Calculated properties

compound, space group, system, functional, remark, result
In3P2As, #6, "neutral In-on-As antisite defect (InAs) (site 2 of 2), 24-atom cell, from the pure elements", DFT-r2SCAN, doubtful, formation energy 2.32 eV
NaPbIrH6, F-43m, "(110) surface, 10.4 Å film", DFT-r2SCAN, -, electron affinity 2.61 eV
Ca2CrPO7, Cm, -, DFT-PBEsol, -, density of states within about 0.4 eV of the Fermi level 0.232 states/eV per atom; spin polarisation near the Fermi level 98.01 %; largest spin moment on one atom 0.760 μB
Ti3Nb2Al2, R-3m, "neutral Nb-on-Ti antisite (next to 6 Al, 2 Nb and 6 Ti), 28-atom cell, from the pure elements", PET-MAD-S 1.6 (machine-learned potential), -, formation energy 0.08 eV